{"formula": "monoclinic Sc₅InN₆", "sg": "No. 12", "xc": "optB88-vdW", "conduction-band effective mass [mₑ]": 0.36}
{"formula": "trigonal KAgBr₂", "sg": "No. 164", "xc": "PBE", "conduction-band effective mass [mₑ]": 0.30}
{"formula": "trigonal BaPb₂Ti₃O₉", "sg": "No. 156", "xc": "PBE", "remark": "doubtful", "conduction-band effective mass [mₑ]": 1.44}
{"formula": "MoSSe", "sg": "Pm", "case": "sheet, 1 layer", "xc": "LDA", "remark": "doubtful", "conduction-band effective mass [mₑ]": 0.60}
{"formula": "cubic Na₆AgAuO₂", "sg": "No. 225", "xc": "PBEsol", "conduction-band effective mass [mₑ]": 0.20}
{"formula": "SnSiO4", "sg": "C2", "xc": "PBE", "conduction-band effective mass [mₑ]": 0.63}
{"formula": "rutile (TiO₂)", "xc": "r2SCAN", "remark": "doubtful", "conduction-band effective mass [mₑ]": 0.89, "experimental value": "TiO2 (anatase, I41/amd): electron mass = 1 m_e (approximate)"}
{"formula": "Ba3CaZn2N4", "sg": "Amm2", "xc": "LDA", "conduction-band effective mass [mₑ]": 1.16}